Relaxed structures from a DFT study of HI adsorbed on Al-terminated D023-ZrAl3(110)

They can include metastable forms and reference structures, such as a clean host or a free molecule. Learned potentials proposed many of the starting structures, and made any amorphous part.

A slab (Al66HIZr18), relaxed in rev-vdW-DF2 with the first 48 atoms held:
86
Lattice="12.1265 0 0 -0.2084 12.1247 0 0 0 25" pbc="T T F"
Al 6.063 0 6
Al 0.993 1.01 6
Al 8.05 2.021 6
Al 2.979 3.031 6
Al 10.036 4.042 6
Al 4.966 5.052 6
Al -0.104 6.062 6
Al 6.952 7.073 6
Al 1.882 8.083 6
Al 8.938 9.094 6
Al 3.869 10.104 6
Al 10.925 11.114 6
Al 3.529 0.505 7.417
Zr 10.662 1.439 7.417
Zr 5.437 2.602 7.417
Al 0.444 3.537 7.417
Al 7.502 4.546 7.417
Zr 2.508 5.481 7.417
Zr 9.41 6.644 7.417
Al 4.416 7.579 7.417
Al 11.474 8.588 7.417
Zr 6.481 9.523 7.417
Zr 1.256 10.685 7.417
Al 8.389 11.62 7.417
Al 6.063 0 8.834
Al 0.993 1.01 8.834
Al 8.05 2.021 8.834
Al 2.979 3.031 8.834
Al 10.036 4.042 8.834
Al 4.966 5.052 8.834
Al -0.104 6.062 8.834
Al 6.952 7.073 8.834
Al 1.882 8.083 8.834
Al 8.938 9.094 8.834
Al 3.869 10.104 8.834
Al 10.925 11.114 8.834
Zr 3.451 0.581 10.25
Al 10.584 1.516 10.25
Al 5.515 2.525 10.25
Zr 0.522 3.46 10.25
Zr 7.423 4.623 10.25
Al 2.43 5.558 10.25
Al 9.488 6.567 10.25
Zr 4.495 7.502 10.25
Zr 11.396 8.665 10.25
Al 6.403 9.599 10.25
Al 1.334 10.608 10.25
Zr 8.467 11.543 10.25
Al 6.063 0 11.587
Al 8.05 2.02 11.588
Al 10.036 4.04 11.58
Al -0.103 6.063 11.58
Al 1.883 8.083 11.587
Al 3.869 10.104 11.586
Al 1.006 1.024 11.722
Al 2.966 3.018 11.723
Al 4.979 5.065 11.721
Al 6.939 7.06 11.72
Al 8.95 9.106 11.718
Al 10.912 11.101 11.721
Zr 5.444 2.594 13.05
Zr 9.419 6.634 13.044
Zr 1.264 10.678 13.05
Zr 10.654 1.446 13.05
Zr 2.5 5.49 13.05
Zr 6.474 9.529 13.052
Al 3.465 0.567 13.42
Al 0.505 3.476 13.424
Al 7.436 4.609 13.419
Al 4.48 7.517 13.42
Al 11.412 8.647 13.409
Al 8.453 11.557 13.423
Al 6.063 0 14.238
Al 8.048 2.02 14.238
Al 10.03 4.039 14.227
Al -0.1 6.066 14.234
Al 1.883 8.085 14.237
Al 3.869 10.104 14.238
Al 1.002 1.019 14.546
Al 2.97 3.022 14.546
Al 4.973 5.061 14.544
Al 6.947 7.065 14.543
Al 8.948 9.096 14.542
Al 10.918 11.102 14.543
I 10.396 6.676 17.29
H 10.804 6.764 18.893

A slab (Al66HIZr18), relaxed in rev-vdW-DF2 with the first 48 atoms held:
86
Lattice="12.1265 0 0 -0.2084 12.1247 0 0 0 25" pbc="T T F"
Al 6.063 0 6
Al 0.993 1.01 6
Al 8.05 2.021 6
Al 2.979 3.031 6
Al 10.036 4.042 6
Al 4.966 5.052 6
Al -0.104 6.062 6
Al 6.952 7.073 6
Al 1.882 8.083 6
Al 8.938 9.094 6
Al 3.869 10.104 6
Al 10.925 11.114 6
Al 3.529 0.505 7.417
Zr 10.662 1.439 7.417
Zr 5.437 2.602 7.417
Al 0.444 3.537 7.417
Al 7.502 4.546 7.417
Zr 2.508 5.481 7.417
Zr 9.41 6.644 7.417
Al 4.416 7.579 7.417
Al 11.474 8.588 7.417
Zr 6.481 9.523 7.417
Zr 1.256 10.685 7.417
Al 8.389 11.62 7.417
Al 6.063 0 8.834
Al 0.993 1.01 8.834
Al 8.05 2.021 8.834
Al 2.979 3.031 8.834
Al 10.036 4.042 8.834
Al 4.966 5.052 8.834
Al -0.104 6.062 8.834
Al 6.952 7.073 8.834
Al 1.882 8.083 8.834
Al 8.938 9.094 8.834
Al 3.869 10.104 8.834
Al 10.925 11.114 8.834
Zr 3.451 0.581 10.25
Al 10.584 1.516 10.25
Al 5.515 2.525 10.25
Zr 0.522 3.46 10.25
Zr 7.423 4.623 10.25
Al 2.43 5.558 10.25
Al 9.488 6.567 10.25
Zr 4.495 7.502 10.25
Zr 11.396 8.665 10.25
Al 6.403 9.599 10.25
Al 1.334 10.608 10.25
Zr 8.467 11.543 10.25
Al 8.051 2.018 11.587
Al 10.037 4.043 11.589
Al 12.02 6.065 11.588
Al 1.88 8.085 11.588
Al 3.867 10.102 11.589
Al 5.857 12.123 11.587
Al 1.007 1.021 11.721
Al 2.969 3.017 11.722
Al 4.98 5.063 11.722
Al 6.942 7.059 11.722
Al 8.954 9.109 11.723
Al 10.909 11.098 11.723
Zr 10.657 1.45 13.04
Zr 2.499 5.49 13.048
Zr 6.471 9.528 13.04
Zr 5.453 2.587 13.057
Zr 9.415 6.644 13.059
Zr 1.255 10.68 13.058
Al 8.435 11.576 13.332
Al 3.468 0.565 13.434
Al 0.508 3.478 13.419
Al 7.441 4.606 13.434
Al 4.476 7.515 13.419
Al 11.401 8.66 13.419
Al 10.039 4.041 14.239
Al -0.105 6.066 14.24
Al 1.878 8.084 14.24
Al 3.869 10.101 14.239
Al 8.062 2.007 14.258
Al 5.868 12.113 14.258
Al 0.995 1.024 14.544
Al 2.975 3.026 14.542
Al 4.971 5.057 14.542
Al 6.939 7.071 14.545
Al 8.934 9.135 14.56
Al 10.884 11.118 14.56
H 8.989 11.041 16.191
I 8.085 11.935 17.394

A slab (Al66HIZr18), relaxed in rev-vdW-DF2 with the first 48 atoms held:
86
Lattice="12.1265 0 0 -0.2084 12.1247 0 0 0 25" pbc="T T F"
Al 6.063 0 6
Al 0.993 1.01 6
Al 8.05 2.021 6
Al 2.979 3.031 6
Al 10.036 4.042 6
Al 4.966 5.052 6
Al -0.104 6.062 6
Al 6.952 7.073 6
Al 1.882 8.083 6
Al 8.938 9.094 6
Al 3.869 10.104 6
Al 10.925 11.114 6
Al 3.529 0.505 7.417
Zr 10.662 1.439 7.417
Zr 5.437 2.602 7.417
Al 0.444 3.537 7.417
Al 7.502 4.546 7.417
Zr 2.508 5.481 7.417
Zr 9.41 6.644 7.417
Al 4.416 7.579 7.417
Al 11.474 8.588 7.417
Zr 6.481 9.523 7.417
Zr 1.256 10.685 7.417
Al 8.389 11.62 7.417
Al 6.063 0 8.834
Al 0.993 1.01 8.834
Al 8.05 2.021 8.834
Al 2.979 3.031 8.834
Al 10.036 4.042 8.834
Al 4.966 5.052 8.834
Al -0.104 6.062 8.834
Al 6.952 7.073 8.834
Al 1.882 8.083 8.834
Al 8.938 9.094 8.834
Al 3.869 10.104 8.834
Al 10.925 11.114 8.834
Zr 3.451 0.581 10.25
Al 10.584 1.516 10.25
Al 5.515 2.525 10.25
Zr 0.522 3.46 10.25
Zr 7.423 4.623 10.25
Al 2.43 5.558 10.25
Al 9.488 6.567 10.25
Zr 4.495 7.502 10.25
Zr 11.396 8.665 10.25
Al 6.403 9.599 10.25
Al 1.334 10.608 10.25
Zr 8.467 11.543 10.25
Al 6.063 0 11.587
Al 8.049 2.02 11.579
Al 10.036 4.043 11.58
Al -0.104 6.063 11.588
Al 1.883 8.083 11.587
Al 3.868 10.104 11.586
Al 1.007 1.024 11.72
Al 2.967 3.018 11.721
Al 4.98 5.065 11.723
Al 6.939 7.06 11.722
Al 8.951 9.107 11.721
Al 10.913 11.102 11.718
Zr 10.653 1.45 13.044
Zr 5.445 2.593 13.05
Zr 2.502 5.489 13.05
Zr 6.473 9.53 13.05
Zr 9.418 6.638 13.05
Zr 1.263 10.679 13.052
Al 3.465 0.567 13.42
Al 0.509 3.474 13.418
Al 7.441 4.606 13.424
Al 4.48 7.516 13.42
Al 11.411 8.651 13.423
Al 8.451 11.56 13.41
Al 8.045 2.016 14.234
Al 10.042 4.044 14.227
Al -0.102 6.063 14.238
Al 1.883 8.083 14.238
Al 3.868 10.104 14.238
Al 5.853 12.123 14.237
Al 0.998 1.018 14.543
Al 2.972 3.023 14.544
Al 4.976 5.061 14.546
Al 6.943 7.064 14.546
Al 8.946 9.106 14.544
Al 10.915 11.111 14.542
I 9.68 1.542 17.288
H 9.288 1.477 18.896

A slab (Al66HIZr18), relaxed in rev-vdW-DF2 with the first 48 atoms held:
86
Lattice="12.1265 0 0 -0.2084 12.1247 0 0 0 25" pbc="T T F"
Al 6.063 0 6
Al 0.993 1.01 6
Al 8.05 2.021 6
Al 2.979 3.031 6
Al 10.036 4.042 6
Al 4.966 5.052 6
Al -0.104 6.062 6
Al 6.952 7.073 6
Al 1.882 8.083 6
Al 8.938 9.094 6
Al 3.869 10.104 6
Al 10.925 11.114 6
Al 3.529 0.505 7.417
Zr 10.662 1.439 7.417
Zr 5.437 2.602 7.417
Al 0.444 3.537 7.417
Al 7.502 4.546 7.417
Zr 2.508 5.481 7.417
Zr 9.41 6.644 7.417
Al 4.416 7.579 7.417
Al 11.474 8.588 7.417
Zr 6.481 9.523 7.417
Zr 1.256 10.685 7.417
Al 8.389 11.62 7.417
Al 6.063 0 8.834
Al 0.993 1.01 8.834
Al 8.05 2.021 8.834
Al 2.979 3.031 8.834
Al 10.036 4.042 8.834
Al 4.966 5.052 8.834
Al -0.104 6.062 8.834
Al 6.952 7.073 8.834
Al 1.882 8.083 8.834
Al 8.938 9.094 8.834
Al 3.869 10.104 8.834
Al 10.925 11.114 8.834
Zr 3.451 0.581 10.25
Al 10.584 1.516 10.25
Al 5.515 2.525 10.25
Zr 0.522 3.46 10.25
Zr 7.423 4.623 10.25
Al 2.43 5.558 10.25
Al 9.488 6.567 10.25
Zr 4.495 7.502 10.25
Zr 11.396 8.665 10.25
Al 6.403 9.599 10.25
Al 1.334 10.608 10.25
Zr 8.467 11.543 10.25
Al 6.064 0.001 11.592
Al 8.049 2.038 11.598
Al 10.019 4.042 11.597
Al -0.105 6.061 11.592
Al 1.886 8.079 11.586
Al 3.873 10.1 11.586
Al 0.996 1.019 11.718
Al 2.967 3.017 11.714
Al 4.98 5.062 11.717
Al 6.942 7.058 11.717
Al 8.952 9.107 11.714
Al 10.915 11.111 11.719
Zr 5.439 2.587 13.042
Zr 9.424 6.642 13.042
Zr 10.651 1.45 13.052
Zr 2.512 5.484 13.054
Zr 6.478 9.518 13.054
Zr 1.268 10.673 13.063
Al 7.479 4.568 13.336
Al 3.508 0.536 13.359
Al 0.504 3.485 13.397
Al 4.499 7.497 13.436
Al 11.442 8.608 13.359
Al 8.441 11.56 13.395
Al 1.9 8.071 14.245
Al 3.88 10.086 14.244
Al 8.01 1.993 14.337
Al 10.062 4.08 14.335
Al -0.093 6.064 14.252
Al 5.852 12.112 14.252
Al 1.034 0.967 14.532
Al 2.974 3.008 14.534
Al 5.011 5.036 14.541
Al 6.968 7.027 14.541
Al 8.961 9.1 14.535
Al 10.968 11.074 14.531
H 11.236 0.866 14.908
I 9.01 3.057 16.742

A slab (Al66HIZr18), relaxed in rev-vdW-DF2 with the first 48 atoms held:
86
Lattice="12.1265 0 0 -0.2084 12.1247 0 0 0 25" pbc="T T F"
Al 6.063 0 6
Al 0.993 1.01 6
Al 8.05 2.021 6
Al 2.979 3.031 6
Al 10.036 4.042 6
Al 4.966 5.052 6
Al -0.104 6.062 6
Al 6.952 7.073 6
Al 1.882 8.083 6
Al 8.938 9.094 6
Al 3.869 10.104 6
Al 10.925 11.114 6
Al 3.529 0.505 7.417
Zr 10.662 1.439 7.417
Zr 5.437 2.602 7.417
Al 0.444 3.537 7.417
Al 7.502 4.546 7.417
Zr 2.508 5.481 7.417
Zr 9.41 6.644 7.417
Al 4.416 7.579 7.417
Al 11.474 8.588 7.417
Zr 6.481 9.523 7.417
Zr 1.256 10.685 7.417
Al 8.389 11.62 7.417
Al 6.063 0 8.834
Al 0.993 1.01 8.834
Al 8.05 2.021 8.834
Al 2.979 3.031 8.834
Al 10.036 4.042 8.834
Al 4.966 5.052 8.834
Al -0.104 6.062 8.834
Al 6.952 7.073 8.834
Al 1.882 8.083 8.834
Al 8.938 9.094 8.834
Al 3.869 10.104 8.834
Al 10.925 11.114 8.834
Zr 3.451 0.581 10.25
Al 10.584 1.516 10.25
Al 5.515 2.525 10.25
Zr 0.522 3.46 10.25
Zr 7.423 4.623 10.25
Al 2.43 5.558 10.25
Al 9.488 6.567 10.25
Zr 4.495 7.502 10.25
Zr 11.396 8.665 10.25
Al 6.403 9.599 10.25
Al 1.334 10.608 10.25
Zr 8.467 11.543 10.25
Al 6.063 0 11.587
Al 8.05 2.02 11.588
Al 10.036 4.04 11.58
Al -0.103 6.062 11.579
Al 1.883 8.083 11.587
Al 3.869 10.104 11.587
Al 1.006 1.024 11.722
Al 2.966 3.018 11.723
Al 4.979 5.065 11.721
Al 6.939 7.06 11.72
Al 8.951 9.106 11.719
Al 10.912 11.101 11.722
Zr 5.444 2.594 13.05
Zr 2.5 5.49 13.05
Zr 9.42 6.633 13.045
Zr 1.264 10.678 13.05
Zr 10.654 1.446 13.05
Zr 6.474 9.529 13.052
Al 3.465 0.567 13.42
Al 0.504 3.478 13.423
Al 7.436 4.609 13.418
Al 4.481 7.516 13.42
Al 11.412 8.648 13.412
Al 8.453 11.557 13.422
Al 6.063 0 14.238
Al 8.048 2.019 14.238
Al 10.029 4.038 14.227
Al -0.097 6.067 14.234
Al 1.885 8.085 14.237
Al 3.869 10.104 14.238
Al 1.002 1.02 14.546
Al 2.969 3.023 14.546
Al 4.974 5.061 14.544
Al 6.948 7.064 14.543
Al 8.949 9.097 14.543
Al 10.917 11.102 14.545
I 10.461 6.409 17.277
H 10.887 6.462 18.879

A slab (Al66HIZr18), relaxed in rev-vdW-DF2 with the first 48 atoms held:
86
Lattice="12.1265 0 0 -0.2084 12.1247 0 0 0 25" pbc="T T F"
Al 6.063 0 6
Al 0.993 1.01 6
Al 8.05 2.021 6
Al 2.979 3.031 6
Al 10.036 4.042 6
Al 4.966 5.052 6
Al -0.104 6.062 6
Al 6.952 7.073 6
Al 1.882 8.083 6
Al 8.938 9.094 6
Al 3.869 10.104 6
Al 10.925 11.114 6
Al 3.529 0.505 7.417
Zr 10.662 1.439 7.417
Zr 5.437 2.602 7.417
Al 0.444 3.537 7.417
Al 7.502 4.546 7.417
Zr 2.508 5.481 7.417
Zr 9.41 6.644 7.417
Al 4.416 7.579 7.417
Al 11.474 8.588 7.417
Zr 6.481 9.523 7.417
Zr 1.256 10.685 7.417
Al 8.389 11.62 7.417
Al 6.063 0 8.834
Al 0.993 1.01 8.834
Al 8.05 2.021 8.834
Al 2.979 3.031 8.834
Al 10.036 4.042 8.834
Al 4.966 5.052 8.834
Al -0.104 6.062 8.834
Al 6.952 7.073 8.834
Al 1.882 8.083 8.834
Al 8.938 9.094 8.834
Al 3.869 10.104 8.834
Al 10.925 11.114 8.834
Zr 3.451 0.581 10.25
Al 10.584 1.516 10.25
Al 5.515 2.525 10.25
Zr 0.522 3.46 10.25
Zr 7.423 4.623 10.25
Al 2.43 5.558 10.25
Al 9.488 6.567 10.25
Zr 4.495 7.502 10.25
Zr 11.396 8.665 10.25
Al 6.403 9.599 10.25
Al 1.334 10.608 10.25
Zr 8.467 11.543 10.25
Al 6.061 0.002 11.588
Al 8.048 2.019 11.589
Al 10.039 4.04 11.587
Al -0.103 6.06 11.587
Al 1.884 8.085 11.589
Al 3.866 10.106 11.588
Al 1.009 1.026 11.723
Al 2.964 3.015 11.723
Al 4.979 5.062 11.721
Al 6.942 7.058 11.722
Al 8.953 9.104 11.722
Al 10.915 11.101 11.722
Zr 10.652 1.444 13.039
Zr 2.503 5.491 13.039
Zr 6.471 9.532 13.047
Zr 5.435 2.597 13.06
Zr 9.426 6.627 13.059
Zr 1.261 10.687 13.06
Al 0.486 3.495 13.322
Al 3.455 0.577 13.42
Al 7.441 4.605 13.435
Al 4.481 7.52 13.419
Al 11.414 8.647 13.435
Al 8.449 11.556 13.419
Al 6.059 0.001 14.24
Al 8.05 2.018 14.239
Al 1.885 8.082 14.239
Al 3.868 10.108 14.24
Al 10.051 4.028 14.261
Al -0.09 6.047 14.261
Al 4.966 5.066 14.545
Al 6.948 7.067 14.542
Al 8.944 9.098 14.542
Al 10.911 11.114 14.545
Al 0.986 1.056 14.561
Al 2.934 3.037 14.561
H 1.065 2.924 16.14
I 0.143 3.831 17.354
